crystal; case; theory; remark; result
the reaction Mo(N(CH3)2)4* → Mo(N(CH3)2)3* + N(CH3)2* on Si-terminated tetragonal MoSi2(112) precovered with 15.7 Si per nm²; 1.65 nm² cell; harmonic transition-state theory on r²SCAN+rVV10//rev-vdW-DF2; "the same calculation in rev-vdW-DF2 missed its lab check on clean surfaces' barriers; the surface itself rearranges; the layer rearranges into a lower form than its reference; an adsorbed state may be short-lived; the barrier may be too high, as the path starts above the reactants' lowest state; the search may have missed a lower arrangement of the layer; the layer is metastable"; "log10 k_f(200 °C) in s⁻¹ 6.1; log10 k_f(300 °C) in s⁻¹ 7.4; log10 k_f(400 °C) in s⁻¹ 8.3"
step in which adsorbed MoO(OH)Cl2 and adsorbed H react to give adsorbed MoOCl2 and adsorbed H2O on Mo(111); -; harmonic transition-state theory on RPBE//rev-vdW-DF2; "the saddle is only one stage's, and another may be higher; DFT didn't follow the whole path"; "log10 of the forward rate coefficient in s⁻¹ per surface site at 200 °C, for unit coverages of the reactants -4.0; log10 of the forward rate coefficient in s⁻¹ per surface site at 300 °C, for unit coverages of the reactants -0.9; log10 of the forward rate coefficient in s⁻¹ per surface site at 400 °C, for unit coverages of the reactants 1.2; log10 k_b (s⁻¹ per site, unit coverages) at 300 °C 3.6"
the reaction BH2OC(CH3)(CHC(CH3)(O))* → BHOC(CH3)(CHC(CH3)(O))* + H* on Ir(111); -; harmonic transition-state theory on optB88-vdW//rev-vdW-DF2; "the same calculation in rev-vdW-DF2 missed its lab check on barriers; the barrier may be far too high, as the path may not begin at the reactant's lowest pose; an earlier saddle may be higher"; "log10 k_f(200 °C) in s⁻¹ 10.0; log10 k_f(300 °C) in s⁻¹ 10.5; log10 k_f(400 °C) in s⁻¹ 10.9; log10 k_b (s⁻¹ per site, unit coverages) at 300 °C 8.8; log10 of the probability of reaction per surface impingement from the gas at 300 °C 0.0"
Co(CH3N(CH2)CH2CH2N(CH3)CH3)Cl2* dissociation to CoCl2* and CH3N(CH2)CH2CH2N(CH3)CH3* on Si-terminated CoSi2(111); -; harmonic transition-state theory on rev-vdW-DF2; "this method missed its lab check on barriers; the saddle has no imaginary mode on a rigid slab; the saddle is mainly another motion than the bond's breaking"; "log10 k_f(200 °C) in s⁻¹ 11.3; log10 k_f(300 °C) in s⁻¹ 11.6; log10 k_f(400 °C) in s⁻¹ 11.8; log10 k_b (s⁻¹ per site, unit coverages) at 300 °C 7.7"
fragmentation of adsorbed SiI3N(CH3)2 into N(CH3)2 and SiI3 adspecies on Si-terminated TaSi2(10-12); -; harmonic transition-state theory on optB88-vdW//rev-vdW-DF2; "the same calculation in rev-vdW-DF2 missed its lab check on barriers; only an estimate, as no saddle converged; further bonds break past the saddle"; "log10 k_f(200 °C) in s⁻¹ 11.0; log10 k_f(300 °C) in s⁻¹ 11.2; log10 k_f(400 °C) in s⁻¹ 11.3; log10 k_b (s⁻¹ per site, unit coverages) at 300 °C 0.5; log10 of the probability of reaction per surface impingement from the gas at 300 °C -0.1"
reaction Ti(N(CH3)2)2Cl2* → Ti(CH3NCH2)(N(CH3)2)Cl2* + H* on N/Ti-terminated TiN(100); -; harmonic transition-state theory on optB88-vdW//rev-vdW-DF2; "the same calculation in rev-vdW-DF2 missed its lab check on barriers; the barrier may be too low, as DFT didn't follow the whole path"; "log10 k_f(200 °C) in s⁻¹ -3.1; log10 k_f(300 °C) in s⁻¹ -0.1; log10 k_f(400 °C) in s⁻¹ 2.0; log10 k_b (s⁻¹ per site, unit coverages) at 300 °C 6.7; log10 of the probability of reaction per surface impingement from the gas at 300 °C 0.0"
step in which adsorbed CH2CHCHO and adsorbed O react to give adsorbed CH2CHCO and adsorbed OH on Rh(111); -; harmonic transition-state theory on optB88-vdW//rev-vdW-DF2; the same calculation in rev-vdW-DF2 missed its lab check on barriers; "log10 of the forward rate coefficient in s⁻¹ per surface site at 200 °C, for unit coverages of the reactants -1.4; log10 of the forward rate coefficient in s⁻¹ per surface site at 300 °C, for unit coverages of the reactants 1.2; log10 of the forward rate coefficient in s⁻¹ per surface site at 400 °C, for unit coverages of the reactants 3.1; log10 k_b (s⁻¹ per site, unit coverages) at 300 °C 1.0"
Al–Me-amd bond scission in Al(Me-amd)Cl2* to AlCl2* + Me-amd* on the Al/Co-terminated CoAl(110) slab; Me-amd: N,N'-dimethylacetamidinate; harmonic transition-state theory on RPBE//rev-vdW-DF2; -; "log10 k_f(200 °C) in s⁻¹ 13.0; log10 k_f(300 °C) in s⁻¹ 13.1; log10 k_f(400 °C) in s⁻¹ 13.1; log10 k_b (s⁻¹ per site, unit coverages) at 300 °C 10.0; log10 of the probability of reaction per surface impingement from the gas at 300 °C -8.2"